Calculated properties

Q: What does SCAN+rVV10 give for a (010) slab of Ag₂GeTe₃ (Cmc2₁, #36) (11.4 Å film)?
A: The ionization potential (IP) is 5.1 eV.

Q: What does GGA-PBEsol give for a (010) slab of PbGe₂F₆ (C2/m, #12) (6.9 Å film) (remark: doubtful: the cells may differ in a second way, such as a distortion that only some of them made, so their differences needn't come from the stated change)?
A: The ionization potential (IP) is 6.9 eV.